DFT results

Task: estimate the PET-MAD, by heating in classical dynamics result for Mg3In [Fm-3m] (temperature: 800).
Answer: onset temperature of the first change in average crystal symmetry in MD heating runs using a universal machine-learning potential 75 K